Simulation summary

r2SCAN-D4/SMD//B3LYP-D4 with no outer waters and a literature proton hydration energy predicts that H⁺ dissociation from aqueous [Ru(SO4)2(H2O)4]⁻ to form [Ru(SO4)2(OH)(H2O)3]²⁻ (ligand, in any protonation state: sulfate) (remark: the same calculation in ωB97M-V/SMD missed its lab check; the method's mean absolute error on like measurements is 4.0 log units) has a pKa at 25 °C of 3.6. r2SCAN-D4/SMD//B3LYP-D4 with no outer waters and a literature proton hydration energy gives the reaction [Co(C5H7O2)(H2O)4]²⁺ ⇌ [Co(C5H7O2)(OH)(H2O)3]⁺ + H⁺ in aqueous solution (ligand, in any protonation state: acetylacetonate) (remark: the same calculation in ωB97M-V/SMD missed its lab check; the method's mean absolute error on like measurements is 4.0 log units) a pKa at 25 °C of -0.2. PBE0-D3(BJ)/SMD//B3LYP-D4 with 12 explicit outer waters predicts that the aqueous equilibrium [Y(C3H3O4)(H2O)7]²⁺ ⇌ [Y(C3H2O4)(H2O)5]⁺ + 2 H2O + H⁺ (ligand, in any protonation state: malonate) (remark: the same calculation in ωB97M-V/SMD missed its lab check; the method's mean absolute error on like measurements is 2.2 log units) has a pKa at 25 °C of -2.5. ωB97M-V/C-PCM//B3LYP-D4 with no outer waters and a literature proton hydration energy gives the dissociation step [Cd(H3SiO4)(H2O)5]⁺ = [Cd(H3SiO4)(OH)(H2O)4] + H⁺ (aqueous) (ligand, in any protonation state: silicate) (remark: the same calculation in ωB97M-V/SMD missed its lab check) a pKa at 25 °C of 9.9. LC-ωPBE-D3(BJ)/SMD//B3LYP-D4 with no outer waters and a literature proton hydration energy gives the reaction [Cr(C2H8N2)(H2O)4]³⁺ ⇌ [Cr(C2H8N2)(OH)(H2O)3]²⁺ + H⁺ in aqueous solution (ligand, in any protonation state: ethylenediamine) (remark: the same calculation in ωB97M-V/SMD missed its lab check; the method's mean absolute error on like measurements is 4.1 log units) a pKa at 25 °C of -0.9. ωB97M-V/SMD//B3LYP-D4 with 12 explicit outer waters gives the reaction [Ga(C3H4N2)2(H2O)4]³⁺ ⇌ [Ga(C3H4N2)2(OH)(H2O)3]²⁺ + H⁺ in aqueous solution (ligand, in any protonation state: imidazole) (remark: this method missed its lab check; the method's mean absolute error on like measurements is 1.6 log units) a pKa at 25 °C of 3.0 and a standard Gibbs energy of reaction at 25 °C of 17.3 kJ/mol. ωB97M-V/SMD//B3LYP-D4 with no outer waters and a literature proton hydration energy predicts that the equilibrium [Mn(C6H5O7)(H2O)4]⁻(aq) + H2O ⇌ [Mn(C6H5O7)(OH)(H2O)4]²⁻(aq) + H⁺(aq) (ligand, in any protonation state: citrate) (remark: this method missed its lab check; the method's mean absolute error on like measurements is 4.1 log units) has a pKa at 25 °C of 15.9 and a standard Gibbs energy of reaction at 25 °C of 90.6 kJ/mol. ωB97M-V/SMD//B3LYP-D4 with 12 explicit outer waters plus a DLPNO-CCSD(T) correction found without them predicts that the reaction [Co(C2H7NO)(H2O)4]³⁺ ⇌ [Co(C2H6NO)(H2O)4]²⁺ + H⁺ in aqueous solution (ligand, in any protonation state: ethanolamine) (remark: the same calculation in ωB97M-V/SMD missed its lab check; the method's mean absolute error on like measurements is 1.9 log units) has a pKa at 25 °C of -0.3. PBE0-D3(BJ)/SMD//B3LYP-D4 with 12 explicit outer waters gives the reaction [Ru(C3H4N2)2(H2O)4]³⁺ ⇌ [Ru(C3H4N2)2(OH)(H2O)3]²⁺ + H⁺ in aqueous solution (ligand, in any protonation state: pyrazole) (remark: the same calculation in ωB97M-V/SMD missed its lab check; the method's mean absolute error on like measurements is 2.2 log units) a pKa at 25 °C of -0.5. PBE0-D3(BJ)/SMD//B3LYP-D4 with 12 explicit outer waters predicts that the aqueous equilibrium [Ba(H2O)9]²⁺ ⇌ [Ba(OH)(H2O)7]⁺ + H2O + H⁺ (remark: the same calculation in ωB97M-V/SMD missed its lab check; the method's mean absolute error on like measurements is 2.2 log units) has a pKa at 25 °C of 9.5. DLPNO-CCSD(T)/CBS//B3LYP-D4 plus ωB97M-V/SMD solvation with no outer waters and a literature proton hydration energy gives the aqueous equilibrium [Pt(C3H4N2)(H2O)3]²⁺ ⇌ [Pt(C3H4N2)(OH)(H2O)2]⁺ + H⁺ (ligand, in any protonation state: imidazole) (remark: the same calculation in ωB97M-V/SMD missed its lab check; the method's mean absolute error on like measurements is 4.4 log units) a pKa at 25 °C of -1.2. PBE0-D3(BJ)/SMD//B3LYP-D4 with no outer waters and a literature proton hydration energy predicts that the aqueous equilibrium [Hf(C6H4O2)2(H2O)3] ⇌ [Hf(C6H4O2)2(OH)(H2O)2]⁻ + H⁺ (ligand, in any protonation state: catecholate) (remark: the same calculation in ωB97M-V/SMD missed its lab check; the method's mean absolute error on like measurements is 4.1 log units) has a pKa at 25 °C of 4.5. r2SCAN-D4/SMD//B3LYP-D4 with no outer waters and a literature proton hydration energy predicts that the reaction [Ce(C4H5O6)(H2O)6]²⁺ ⇌ [Ce(C4H4O6)(H2O)6]⁺ + H⁺ in aqueous solution (ligand, in any protonation state: L-tartrate) (remark: the same calculation in ωB97M-V/SMD missed its lab check; the method's mean absolute error on like measurements is 4.0 log units; Ce's f orbital was held fixed, which can move it by several kJ/mol) has a pKa at 25 °C of -1.6. LC-ωPBE-D3(BJ)/SMD//B3LYP-D4 with no outer waters and a literature proton hydration energy gives H⁺ dissociation from aqueous [Au(C2O4)(H2O)]⁻ to form [Au(C2O4)(OH)]²⁻ (ligand, in any protonation state: oxalate) (remark: the same calculation in ωB97M-V/SMD missed its lab check; the method's mean absolute error on like measurements is 4.1 log units) a pKa at 25 °C of 7.1. ωB97M-V/C-PCM//B3LYP-D4 with no outer waters and a literature proton hydration energy gives H⁺ dissociation from aqueous [Ta(C2H3O2)(OH)5]⁻ to form [TaO(C2H3O2)(OH)4]²⁻ (ligand, in any protonation state: acetate) (remark: the same calculation in ωB97M-V/SMD missed its lab check) a pKa at 25 °C of 12.7. r2SCAN-D4/SMD//B3LYP-D4 with no outer waters and a literature proton hydration energy gives the aqueous equilibrium [B(C2H4NO2)(OH)2] + H2O ⇌ [B(C2H4NO2)(OH)3]⁻ + H⁺ (ligand, in any protonation state: glycinate) (remark: the same calculation in ωB97M-V/SMD missed its lab check; the method's mean absolute error on like measurements is 4.0 log units) a pKa at 25 °C of 11.4.